Simulation summary

| Crystal | Symmetry | Method | Remark | Formation energy [eV/atom] | measured |
|---|---|---|---|---|---|
| rock salt yttrium antimonide | - | PET-OMat-S (machine-learned potential) | - | -1.16 | formation enthalpy = -53 kcal/mol (NaCl type) |
| Mg2ZnCdCl8 | P-1 | LDA | - | -1.65 | - |
| trigonal K2As2SnS6 | P-3 | LDA | - | -0.71 | - |
| MgCdZn2O4 | Amm2 | SevenNet-l3i5 (machine-learned potential) | - | -1.58 | - |
| rhombohedral Sc2InGaO6 | R3 | MACE-MPA-0 (machine-learned potential) | - | -2.73 | - |
| monoclinic TaW3Ge4Si4 | Cm | r2SCAN | - | -0.12 | - |
| monoclinic InGa2As3 | Cm | LDA | doubtful: it includes the strain energy of another functional's geometry | -0.26 | - |
| orthorhombic Cd4S3Se | Amm2 | r2SCAN | - | -0.80 | - |
| orthorhombic WMo | Cmme | PET-OMat-S (machine-learned potential) | - | 0.00 | - |
| brizziite (sodium antimonate) | - | LDA | - | -1.81 | - |
| monoclinic Ti6CN5 | P2/m | LDA | doubtful: it includes the strain energy of another functional's geometry | -1.97 | - |
| monoclinic Sb4Se3Te3 | Pm | r2SCAN+D3(BJ) | - | -0.18 | - |